RPBE gives Cu adatom at a close-packed Rh(100) step an energy at the step's foot relative to the terrace of -0.268 eV.

r2SCAN + T-matrix and Boltzmann transport predicts that a Se substitutional on N (SeN) in β-Si$_{3}$N$_{4}$ (space group P6$_{3}$/m) (N site at Wyckoff 2c (3-fold axis), q = +1, without phonon–carrier scattering, defect density 1e20 cm⁻³) (remark: this method missed its lab check on dopants that give free carriers; this method makes the pure crystal's conductivity far too high) has a mean phonon-defect scattering rate from the mass change alone (2 THz) of 0.84 ns⁻¹, a mean phonon-defect scattering rate from the mass change alone (3 THz) of 7.3 ns⁻¹, a mean phonon-defect scattering rate from the mass change alone (4 THz) of 29 ns⁻¹, a mean phonon-defect scattering rate from the mass change alone (6 THz) of 130 ns⁻¹, a mean phonon-defect scattering rate from the mass change alone (8 THz) of 74 ns⁻¹ and a mean phonon-defect scattering rate from the mass change alone (12 THz) of 48 ns⁻¹.